formula & space group & case & theory & result & experiment \\
\hline
Cu₃Si₂Bi₃ & P1 & - & r2SCAN+rVV10 & mass per unit volume 8.31 g cm⁻³; ΔE vs. competing phases 70 meV/atom; electronic density of states at the Fermi level N(E_F) 0.21 per eV per atom & - \\
Ge₂Se₃ & C2 & - & r2SCAN+rVV10 & mass per unit volume 4.55 g cm⁻³; cohesive energy of the solid 3.49 eV atom⁻¹ & - \\
Zn₃WO₆ & C2/c & - & DFT-r2SCAN & mass per unit volume 6.91 g cm⁻³; ΔE vs. competing phases 41 meV/atom; cohesive energy of the solid 4.84 eV atom⁻¹ & - \\
marcasite LiO₂ & Pnnm & - & DFT-r2SCAN & mass per unit volume 2.40 g cm⁻³; ΔE vs. competing phases 42 meV/atom; cohesive energy of the solid 3.39 eV atom⁻¹ & - \\
RbBC₈ & Pm & - & r2SCAN+rVV10 & mass per unit volume 2.31 g cm⁻³; ΔE vs. competing phases 4 meV/atom; cohesive energy of the solid 6.98 eV atom⁻¹ & - \\
RbScO2 & R-3m & - & r2SCAN+rVV10 & mass per unit volume 4.66 g cm⁻³; cohesive energy of the solid 5.69 eV atom⁻¹ & - \\
VNi₃P₃ & C2/c & - & r2SCAN+rVV10 & mass per unit volume 6.33 g cm⁻³; ΔE vs. competing phases 61 meV/atom; cohesive energy of the solid 4.92 eV atom⁻¹; electronic density of states at the Fermi level N(E_F) 0.41 per eV per atom & - \\
thenardite-type Ag₂SO₄ & - & - & r2SCAN+rVV10 & mass per unit volume 5.53 g cm⁻³; cohesive energy of the solid 3.99 eV atom⁻¹ & density 5450 kg/m³ (302 K) \\
V3Se5 & P-1 & - & r2SCAN+rVV10 & mass per unit volume 5.70 g cm⁻³; ΔE vs. competing phases 6 meV/atom; cohesive energy of the solid 4.50 eV atom⁻¹; electronic density of states at the Fermi level N(E_F) 0.26 per eV per atom & - \\
SnSi5 & P2/m & - & DFT-r2SCAN & mass per unit volume 3.26 g cm⁻³; cohesive energy of the solid 4.39 eV atom⁻¹; electronic density of states at the Fermi level N(E_F) 0.064 per eV per atom & - \\
SiSO₄ & P2₁ & - & r2SCAN+rVV10 & mass per unit volume 2.18 g cm⁻³; ΔE vs. competing phases 36 meV/atom; cohesive energy of the solid 5.25 eV atom⁻¹ & - \\
Bi2RuO6 & P-1 & - & DFT-r2SCAN & mass per unit volume 8.67 g cm⁻³; ΔE vs. competing phases 17 meV/atom; cohesive energy of the solid 4.25 eV atom⁻¹ & - \\
CoFe3V2O10 & C2 & - & r2SCAN+U & mass per unit volume 4.16 g cm⁻³; ΔE vs. competing phases 43 meV/atom & - \\
YGa₄N₅ & Pmn2₁ & - & DFT-r2SCAN & mass per unit volume 6.01 g cm⁻³; ΔE vs. competing phases 37 meV/atom; cohesive energy of the solid 4.82 eV atom⁻¹ & - \\
MgCN2 & C2/m & - & r2SCAN+rVV10 & mass per unit volume 2.33 g cm⁻³; ΔE vs. competing phases 46 meV/atom; cohesive energy of the solid 5.53 eV atom⁻¹ & - \\
Cu₂PF & P1̄ & - & r2SCAN+rVV10 & mass per unit volume 5.69 g cm⁻³; ΔE vs. competing phases 65 meV/atom; cohesive energy of the solid 4.03 eV atom⁻¹; electronic density of states at the Fermi level N(E_F) 0.26 per eV per atom & - \\
AgZn₂(PO₄)₂ & P2₁/c & - & DFT-r2SCAN & mass per unit volume 4.62 g cm⁻³; ΔE vs. competing phases 2 meV/atom; cohesive energy of the solid 4.61 eV atom⁻¹ & - \\
GaNbO₃ & R3̄ & - & DFT-r2SCAN & mass per unit volume 4.22 g cm⁻³; ΔE vs. competing phases 184 meV/atom; cohesive energy of the solid 5.76 eV atom⁻¹ & - \\
Fe₆Pd & P3̄m1 & - & DFT-r2SCAN & mass per unit volume 8.26 g cm⁻³; ΔE vs. competing phases 127 meV/atom; cohesive energy of the solid 4.50 eV atom⁻¹; electronic density of states at the Fermi level N(E_F) 0.80 per eV per atom & - \\
CoGe & Pnma & NM calculation & DFT-r2SCAN & mass per unit volume 8.52 g cm⁻³; cohesive energy of the solid 4.35 eV atom⁻¹; electronic density of states at the Fermi level N(E_F) 0.729 per eV per atom & CoGe (Ni3Sn4 type, C2/m): density 8.24 g/cm³ (pycnometric) \\
CaGeP₂ & I4̄2d & - & r2SCAN+rVV10 & mass per unit volume 3.20 g cm⁻³; ΔE vs. competing phases 95 meV/atom; cohesive energy of the solid 3.98 eV atom⁻¹ & - \\
V₂P & Pnnm & - & DFT-r2SCAN & mass per unit volume 5.70 g cm⁻³; ΔE vs. competing phases 18 meV/atom; cohesive energy of the solid 5.10 eV atom⁻¹; electronic density of states at the Fermi level N(E_F) 0.48 per eV per atom & - \\
Ni₂Si & P6̄2m & - & DFT-r2SCAN & mass per unit volume 7.51 g cm⁻³; ΔE vs. competing phases -42 meV/atom; cohesive energy of the solid 5.18 eV atom⁻¹; electronic density of states at the Fermi level N(E_F) 0.30 per eV per atom & Ni2Si (Pnma): density 7.21 g/cm³ (290 K) \\
TiMo₄Ga₂ & Pmm2 & - & DFT-r2SCAN & mass per unit volume 8.94 g cm⁻³; ΔE vs. competing phases 10 meV/atom; cohesive energy of the solid 4.97 eV atom⁻¹; electronic density of states at the Fermi level N(E_F) 0.42 per eV per atom & - \\